formula & functional & decadic logarithm of the forward rate coefficient in s⁻¹ at 200 °C & decadic logarithm of the forward rate coefficient in s⁻¹ at 300 °C & decadic logarithm of the forward rate coefficient in s⁻¹ at 400 °C & log₁₀(k_−1/s⁻¹), reverse step, per site with θ = 1 for each reacting adsorbate, T = 300 °C \\
\hline
CCHO(a) → CCO(a) + H(a) on the Ru(10$\bar{1}$1) facet & harmonic transition-state theory on RPBE//rev-vdW-DF2 & 11.8 & 12.2 & 12.6 & 4.9 \\